Simulation summary

## amorphous Ga-Zn mixed oxide with a molar Ga-to-Zn ratio of 2:1, Ga atom (bonded to 4 O; 1.89 Å from the defect) at an O vacancy (charge +2; the missing O was bonded to 3 Ga; nearest metals Ga at 1.9 Å, Ga at 1.9 Å, Ga at 2.1 Å, Ga at 3.2 Å and Zn at 3.5 Å)
LAK on r2SCAN geometries results
remark: such values missed their lab check; a learned potential made the glass; includes a lasting rearrangement of the glass
⁷¹Ga quadrupolar coupling constant C_Q: 12.3 MHz

## amorphous In-Ga mixed oxide with a molar In-to-Ga ratio of 1:5, Ga atom (bonded to 5 O; to 4 O without the defect; 2.23 Å from the defect) at interstitial H (charge -1; as a hydroxyl; nearest metals Ga at 2.2 Å, Ga at 2.3 Å, Ga at 2.3 Å, Ga at 2.6 Å and Ga at 2.7 Å)
HSE06 on r2SCAN geometries results
remark: such values missed their lab check; a learned potential made the glass; metals trap two of the electrons, and in HSE06 such forms are almost never as stable as charge +1; includes a lasting rearrangement of the glass
⁷¹Ga quadrupolar coupling constant C_Q: -26.5 MHz

## amorphous Ga-Zn mixed oxide with a molar Ga-to-Zn ratio of 5:1, Ga atom (bonded to 4 O at 1.79 to 1.89 Å) (the higher in coupling of 2 such), defect-free, quenched sample 3
LAK on r2SCAN geometries results
remark: such values missed their lab check; a learned potential made the glass
⁷¹Ga quadrupolar coupling constant C_Q: -20.4 MHz